Calculated properties

As₄Ca₂HfTi [P2/m] | r2SCAN | B0: 78 GPa
lead cobalt tungstate [C2/m] | r²SCAN+U shifted to the HSE06 gap | refractive index n (λ → ∞): 2.51 | high-frequency dielectric constant ε∞: 6.30 | optical constant n at 589 nm: 2.64 | long-wavelength birefringence: 0.045 | birefringence (λ = 589 nm): 0.058 | reciprocal dispersive power: 15